First-principles data

r²SCAN run on Ag2PdO2 in Immm finished: ΔE_hull = 33 meV/atom, cohesive energy = 3.42 eV/atom, D_calc = 8.63 g/cm^3